Simulation summary

crystal	symmetry	case	method	remark	result
GaS	-	freestanding sheet, two layers, parallel, S over S	optB88-vdW	-	ionization energy 6.0 eV
MoS2	-	freestanding sheet, two layers, turned 180°, S over Mo	DFT (LDA)	-	ionization energy 5.5 eV
cubic perovskite SrTaO3	-	-	MACE-MPA-0 (machine-learned potential)	-	formation energy -3.0 eV/atom
monoclinic Ge2TeS3	C2, no. 5	-	DFT-PBE	doubtful	hole mass (harmonic mean over directions) 1.510 m_e
trigonal CdHgZn2Se4	P3m1, no. 156	2 + 2 superlattice	DFT-PBE	-	density 5.871 g/cm³; mean distance to the nearest neighbour 2.543 Å; lattice constant a 4.218 Å; lattice constant c 27.89 Å; mean distance from Hg to its 4 nearest neighbours 2.672 Å; mean distance from Cd to its 4 nearest neighbours 2.652 Å
rhombohedral NaLiTaNbO6	R3, no. 146	2 + 2 superlattice	DFT-r2SCAN	doubtful: it includes the strain energy of another functional's geometry	formation energy -2.8 eV/atom
orthorhombic Ta2AsP	Imm2, no. 44	-	PET-OMat-S (machine-learned potential)	-	shear modulus (Hill average) 105.6 GPa; Young's modulus (Hill average) 267.4 GPa; highest zone-centre vibration of the computed cell 377.4 cm⁻¹
CdCl2	-	freestanding sheet, two layers, turned 180°, Cl over Cl	HSE03	-	electron affinity 3.8 eV
hexagonal ZrTi	P-6m2, no. 187	1 + 1 superlattice	DFT-PBE	-	volume 21 Å³/atom
Bi2Te3	-	freestanding sheet, two layers, turned 180°, Te over Te	DFT-HSE06	-	theoretical smallest direct gap 1.359 eV
orthorhombic Pb2Sn2S2TeSe	Pmm2, no. 25	1 + 1 superlattice	DFT-PBE	-	formation energy -0.4 eV/atom
TiSSe	-	freestanding sheet, two layers, parallel, Se over Ti	PBE+D3(BJ)	-	density of states within about 0.2 eV of the Fermi level 0.248 states/eV per atom; binding energy of the two layers 0.440 J/m²
monoclinic HgZnSiSe2S2	C2, no. 5	1 + 1 superlattice	PET-OMAD-S (machine-learned potential)	-	shear modulus (Hill average) 20.69 GPa; Young's modulus (Hill average) 52.94 GPa; highest zone-centre vibration of the computed cell 465.4 cm⁻¹; Poisson's ratio (Hill average) 0.279; longitudinal speed of sound in a polycrystal 3.532 km/s; transverse speed of sound in a polycrystal 1.955 km/s
SnGeSeS	Cm	4 + 4 superlattice	PBE0@PBE	doubtful: the k-points may have missed a band edge, or a crossing of bands	theoretical band gap 0.8 eV
CdF2	-	freestanding sheet, two layers, parallel, F over F	DFT-HSE06	-	electron affinity 4.7 eV
orthorhombic Co2NiPtGe2Si2	Pmm2, no. 25	1 + 1 superlattice	PW91	-	largest spin moment on one atom 0.477 μB